WC gives Zr2V3Fe (space group R-3m) a volume of 15.5 Å³/atom. GGA-PBE gives In$_{4}$P$_{2}$AsSb (space group P-42m, tetragonal) a volume of 29.6 Å³/atom. GGA-PBE predicts that GaIn3O6 (space group Cm) (+0.8% biaxial strain in the (001) plane) has an energy relative to the unstrained cell of 0.553 meV/atom and a mean in-plane stress, positive in tension of 1.046 GPa. GGA-PBEsol predicts that AuZn3 (space group Pm-3m) (remark: doubtful) has a density of states within about 0.2 eV of the Fermi level of 0.230 states/eV per atom.